Calculated properties

An O atom (bonded to 1 In, 1 Ga and 2 Zn; 2.65 Å from the defect) at an O vacancy (charge 0; the missing O was bonded to 1 In, 1 Ga and 2 Zn; nearest metals In at 1.7 Å, Ga at 1.7 Å, Zn at 2.4 Å, Zn at 2.8 Å and In at 3.6 Å) in amorphous InGaZnO4 (a-InGaZnO4) was studied in r2SCAN meta-GGA (remark: not checked against measurements; a learned potential made the glass; with the core hole its sign may differ), where its initial-state ΔBE(O 1s) vs. the O mean in the defect-free film equals 0.39 eV and its initial-state ΔBE(O 1s) vs. the same atom without the defect equals 0.04 eV.